{"compound": "HfSiO4", "space_group": "Cmmm", "system": "(010) surface, 6.6 Å film", "method": "HSE06@PBE", "calculated band gap E_g [eV]": 4.1, "experiment": "bulk HfSiO4 (amorphous): band gap = 6.0 eV"}
{"compound": "monoclinic HfZrS4", "space_group": "C2/m", "system": "two-dimensional (2D) nanosheet, 1 layer", "method": "PET-OMAD-S+D3(BJ) (machine-learned potential)", "cleavage energy [J m⁻²]": 0.7}
{"compound": "monoclinic TaMoO4", "space_group": "Pm", "system": "two-dimensional (2D) nanosheet, 1 layer", "method": "PBE", "N(E) within ~0.2 eV of E_F [states/eV per atom]": 0.310}
{"compound": "cubic double perovskite Ba2NaOsO6", "system": "neutral interstitial H, 30-atom cell, from the pure elements", "method": "PBE", "E_f [eV]": -0.4}